First-principles data

| Crystal | Case | Method | Remark | Result |
|---|---|---|---|---|
| Zn at the Σ19 (116)[1-10] symmetric tilt grain boundary in bcc Mo | one solute atom per 0.61 nm² | r2SCAN meta-GGA | only its sign was checked against measurements | Rice-Wang change in work of separation per solute atom, solute at its most stable site on either fracture surface (negative if embrittling) -0.82 eV; ΔW_sep (solute at its lowest-energy fracture-surface site) -0.21 J m⁻² |
| Al at the Σ5 (210)[001] symmetric tilt grain boundary in fcc Cu | one solute atom per 0.86 nm² | r2SCAN meta-GGA | only its sign was checked against measurements | Rice-Wang change in work of separation per solute atom, solute at its most stable site on either fracture surface (negative if embrittling) 0.06 eV; ΔW_sep (solute at its lowest-energy fracture-surface site) 0.01 J m⁻² |
| Mo at the bcc W Σ9 (114)[1-10] symmetric tilt GB | one solute atom per 0.85 nm² | RPBE | only its sign in r2SCAN was checked against measurements | Rice-Wang change in work of separation per solute atom, solute left in its as-cleaved position (negative if embrittling) -0.08 eV |
| Ti at the Σ5 (001) twist grain boundary in fcc Ir | one solute atom per 0.74 nm² | GGA-PBEsol | only its sign in r2SCAN was checked against measurements | Rice-Wang change in work of separation per solute atom, solute at its most stable site on either fracture surface (negative if embrittling) -0.11 eV |
| oxygen at the coincidence-lattice interface of iridium (111) with the nitrogen-terminated (111) face of TiN | one solute atom per 1.02 nm², matched at 16:13 surface cells, rotated by 13.9°, TiN strained by 0.8% and 0.8% | RPBE | the same calculation in r2SCAN missed its lab check; an idealized interface, with no sites tried inside the TiN | Rice-Wang change in work of separation per solute atom, solute on the Ir fracture surface (negative if embrittling) -2.46 eV |
| S_Al substitution at the CSL Σ5 (310)[001] symmetric tilt boundary in θ CuAl2 | one solute atom per 0.91 nm² | r2SCAN meta-GGA | not checked against measurements | Rice-Wang change in work of separation per solute atom, solute at its most stable site on either fracture surface (negative if embrittling) -1.09 eV; ΔW_sep (solute at its lowest-energy fracture-surface site) -0.19 J m⁻²; surface binding energy of the solute with respect to a substitutional site in bulk CuAl2, most stable site on either fracture surface, negative for binding -2.11 eV |
| O solute at the Σ5(210)[001] STGB in fcc Rh | one solute atom per 0.81 nm² | RPBE | only its sign in r2SCAN was checked against measurements | Rice-Wang change in work of separation per solute atom, solute at its most stable site on either fracture surface (negative if embrittling) -2.01 eV |
| S substituting for Al at the coincidence interface of Al-terminated θ-CuAl2(001) with Ti(0001) | one solute atom per 1.08 nm², matched at 3:15 surface cells, rotated by 15°, Ti strained by 0.1% and -3.6% | r2SCAN meta-GGA | this method missed its lab check; an idealized interface, with no sites tried inside the Ti; the partner has distorted; a lower, rearranged form isn't counted; the host has moments that may be an artifact; the interface was relaxed in a higher electronic state; the conductor would break within itself first | Rice-Wang change in work of separation per solute atom, solute on the Ti fracture surface (negative if embrittling) -1.98 eV; segregation-induced change in ideal work of fracture per unit area, solute ending up on the Ti fracture surface -0.29 J m⁻² |
| N at the coincidence interface of Cu(111) with β-Si3N4(0001) | one solute atom per 0.50 nm², matched at 9:1 surface cells, rotated by 0°, Si3N4 strained by -0.3% and -0.3% | GGA-PBEsol | the same calculation in r2SCAN missed its lab check; an idealized interface, with no sites tried inside the Si3N4; the conductor would break within itself first; the fracture surfaces are metastable; includes a transfer of charge that parted faces wouldn't have | Rice-Wang embrittlement energy per solute atom, signed negative for embrittlers and positive for cohesion enhancers, solute ending up on the Si3N4 fracture surface 0.40 eV |
| chlorine segregated at the Mo(110)∥N-terminated wz-AlN(000-1) coincidence interface | one solute atom per 0.84 nm², matched at 6:5 surface cells, rotated by 19.5°, AlN strained by 1.4% and -0.6% | r2SCAN meta-GGA | this method missed its lab check; an idealized interface, with no sites tried inside the AlN | Rice-Wang change in work of separation per solute atom, solute on the Mo fracture surface (negative if embrittling) -3.42 eV; segregation-induced change in ideal work of fracture per unit area, solute ending up on the Mo fracture surface -0.65 J m⁻² |
| Mg at the Mo/TiN coincidence phase boundary, (110) plane of Mo against the Ti-terminated (111) plane of TiN | one solute atom per 0.98 nm², matched at 14:13 surface cells, rotated by 0.8°, TiN strained by 0.2% and -2.7% | RPBE | the same calculation in r2SCAN missed its lab check; an idealized interface, with no sites tried inside the TiN | Rice-Wang embrittlement energy per solute atom, signed negative for embrittlers and positive for cohesion enhancers, solute ending up on the TiN fracture surface -1.01 eV |
| In at the symmetric [1-210] tilt grain boundary with (10-12) boundary plane in hcp Ru | one solute atom per 0.69 nm² | RPBE | only its sign in r2SCAN was checked against measurements | Rice-Wang change in work of separation per solute atom, solute at its most stable site on either fracture surface (negative if embrittling) -2.08 eV |
| Al substituting for Ti at the coincidence interface of C54 TiSi2(001) with Si-terminated 3C-SiC(111) | one solute atom per 0.59 nm², matched at 3:7 surface cells, rotated by 10.7°, SiC strained by 1.6% and 1%, with a the shortest axis and c the longest | RPBE | the same calculation in r2SCAN missed its lab check; an idealized interface, with no sites tried inside the SiC; includes a transfer of charge that parted faces wouldn't have | Rice-Wang embrittlement energy per solute atom, signed negative for embrittlers and positive for cohesion enhancers, solute ending up on the SiC fracture surface -0.75 eV |
| Al substituting for Si at the coincidence interface of Si-terminated CoSi2(111) with Ru(0001) | one solute atom per 0.86 nm², matched at 7:13 surface cells, rotated by 5.2°, Ru strained by 2% and 2% | r2SCAN meta-GGA | this method missed its lab check; an idealized interface, with no sites tried inside the Ru; the conductor would break within itself first | Rice-Wang change in work of separation per solute atom, solute on the Ru fracture surface (negative if embrittling) 1.77 eV; segregation-induced change in ideal work of fracture per unit area, solute ending up on the Ru fracture surface 0.33 J m⁻² |
| Co_Al at the Σ5 (310)[001] STGB of CsCl-type NiAl | one solute atom per 0.78 nm² | r2SCAN meta-GGA | not checked against measurements; the host has moments that may be an artifact | Rice-Wang change in work of separation per solute atom, solute left in its as-cleaved position (negative if embrittling) 0.45 eV; change in the Griffith work of interfacial separation due to the solute (solute left at the site where cleavage finds it) 0.09 J m⁻²; FS segregation energy of the solute from a substitutional site in bulk NiAl, solute remaining at the site exposed by cleavage (negative = bound) 0.10 eV |
| phosphorus segregated at the Rh(111)∥N-terminated wz-AlN(000-1) coincidence interface | one solute atom per 0.75 nm², matched at 4:3 surface cells, rotated by 30°, AlN strained by -0.1% and -0.1% | RPBE | the same calculation in r2SCAN missed its lab check; an idealized interface, with no sites tried inside the AlN; includes a transfer of charge that parted faces wouldn't have | Rice-Wang embrittlement energy per solute atom, signed negative for embrittlers and positive for cohesion enhancers, solute ending up on the AlN fracture surface -1.17 eV |
| Cl substituting for Mo at the coincidence interface of tetragonal MoSi2(110) with bcc Ta(110) | one solute atom per 1.06 nm², matched at 3:7 surface cells, rotated by 24.7°, Ta strained by 1.4% and -3.1% | RPBE | the same calculation in r2SCAN missed its lab check; an idealized interface, with no sites tried inside the Ta; a lower, rearranged form isn't counted; the conductor would break within itself first | Rice-Wang embrittlement energy per solute atom, signed negative for embrittlers and positive for cohesion enhancers, solute ending up on the MoSi2 fracture surface -3.88 eV |
| boron at the coincidence-lattice interface of rhodium (111) with the nitrogen-terminated (111) face of TiN | one solute atom per 1.00 nm², matched at 16:13 surface cells, rotated by 13.9°, TiN strained by -0.4% and -0.4% | r2SCAN meta-GGA | this method missed its lab check; an idealized interface, with no sites tried inside the TiN; the host has moments that may be an artifact | Rice-Wang embrittlement energy per solute atom, signed negative for embrittlers and positive for cohesion enhancers, solute ending up on the TiN fracture surface -1.43 eV; change in ideal work of separation per unit area on solute segregation, solute remaining on the TiN surface -0.23 J m⁻² |
| H at the coincidence interface of Ru(0001) with N-terminated wurtzite AlN(000-1) | one solute atom per 0.76 nm², matched at 4:3 surface cells, rotated by 30°, AlN strained by 0.5% and 0.5% | r2SCAN meta-GGA | this method missed its lab check; an idealized interface, with no sites tried inside the AlN | Rice-Wang change in work of separation per solute atom, solute on the Ru fracture surface (negative if embrittling) -0.89 eV; segregation-induced change in ideal work of fracture per unit area, solute ending up on the Ru fracture surface -0.19 J m⁻² |
| carbon substituted for silicon at the Σ11 (113)[1-10] symmetrical tilt grain boundary in fluorite-structured CoSi2 | one solute atom per 0.94 nm² | RPBE | not checked against measurements; the fracture surfaces are metastable | Rice-Wang change in work of separation per solute atom, solute at its most stable site on either fracture surface (negative if embrittling) -0.44 eV |
| Al at the coincidence interface of Cu(111) with two sheets of graphene | one solute atom per 0.66 nm², matched at 12:13 surface cells, rotated by 16.1°, graphene strained by -1.5% and -1.5% | rev-vdW-DF2 | the same calculation in r2SCAN missed its lab check; an idealized interface, with no sites tried inside the graphene | per-solute change in Griffith work of fracture with the solute retained on the graphene surface (Rice-Wang theory, negative if embrittling) 3.09 eV |
| Si substituting for Cu at the coincidence interface of Al-terminated θ-CuAl2(001) with two sheets of graphene | one solute atom per 1.08 nm², matched at 3:20 surface cells, rotated by 15°, graphene strained by 3.5% and -0.4% | rev-vdW-DF2 | the same calculation in r2SCAN missed its lab check; an idealized interface, with no sites tried inside the graphene | Rice-Wang embrittlement energy per solute atom, signed negative for embrittlers and positive for cohesion enhancers, solute ending up on the CuAl2 fracture surface -0.02 eV |
| O at the metal/ceramic-type coincidence boundary joining Ir(111) to the Si-terminated (111) face of 3C-SiC | one solute atom per 0.77 nm², matched at 4:3 surface cells, rotated by 30°, SiC strained by 1.9% and 1.9% | GGA-PBEsol | the same calculation in r2SCAN missed its lab check; an idealized interface, with no sites tried inside the SiC; the conductor would break within itself first | Rice-Wang change in work of separation per solute atom, solute on the Ir fracture surface (negative if embrittling) -1.52 eV |
| Si substituting for Al at the Σ3 (111)[1-10] symmetric tilt grain boundary in CsCl-type RuAl | one solute atom per 0.62 nm² | r2SCAN meta-GGA | not checked against measurements; the fracture surfaces are metastable | Rice-Wang change in work of separation per solute atom, solute at its most stable site on either fracture surface (negative if embrittling) -0.42 eV; ΔW_sep (solute at its lowest-energy fracture-surface site) -0.11 J m⁻²; surface binding energy of the solute with respect to a substitutional site in bulk RuAl, most stable site on either fracture surface, negative for binding -0.35 eV |